Calculated properties

crystal  symmetry  theory  E_f [eV atom⁻¹]
ordered Zr₀.₇₅Ti₀.₂₅O₂  P1̄, triclinic  HSE  -3.47
Ca3Ni2Al9  Immm  r2SCAN+rVV10  -0.34
ZrZnCs₂Se₄  Fddd, orthorhombic  r2SCAN+rVV10  -1.40
Ca48Ge7SiO64  Fm-3m  r²SCAN  -2.97
Ni₂Se  P4/nmm, tetragonal  r²SCAN  -0.01
HfTi4B5  I4/m  r²SCAN  -0.37
Hf2Ir  Pnma  r²SCAN  -0.81
Ga₃RuY  Pm3̄m, cubic  r²SCAN  -0.63
In₁₆Sc₁₅LaO₄₈  R3, rhombohedral  r2SCANh  -2.82
NiRu5  Amm2  r²SCAN  0.06
BaErCuS3  Cmcm  HSE  -1.94
Cu₂GeTe₂Se  Imm2, orthorhombic  r2SCAN+rVV10  -0.14